* clean strained Si(001)-(2×1), ε∥ = −1.5%, reaction Si2H6(g) → Si2H5* + H* (dissociative adsorption) at the two atoms of one dimer (bare Si and bare Si), 2.29 nm² cell: r²SCAN+rVV10 r(Si-Si), bond formed, in the product geometry 2.34 Å, length of the newly formed H-Si bond in the product 1.49 Å